DFT results

Crystal & Space group & System & Functional & Remark & Smallest-magnitude principal value of the ²⁹Si hyperfine tensor [MHz] & Intermediate-magnitude principal value of the ²⁹Si hyperfine tensor [MHz] & ²⁹Si A-tensor eigenvalue of greatest magnitude [MHz] \\
\hline
4H-silicon carbide & P6_3mc, hexagonal & Si_C–Ti_Si complex, 4H polytype, charge -1, spin 1/2, on the quasi-cubic site of C and the quasi-cubic site of Si, about Cs symmetry, nucleus: Si with 3 C at 1.88 to 1.89 Å and 1 Si at 2.17 Å, 3.82 Å from the atom with the most spin, mean of 2 alike & HSE06 & the isotropic part lacks core polarization & -19.6 & -19.6 & -22.8 \\
diamond cubic silicon & Fd-3m, cubic & Pt_Si–Na_i complex, charge 0, spin 1/2, about C1 symmetry, nucleus: Si with 4 Si at 2.35 to 2.50 Å and 1 Na at 2.74 Å, 3.89 Å from the atom with the most spin & HSE06 & the ground state is unsure; the isotropic part lacks core polarization & -24.2 & -25.4 & -36.5 \\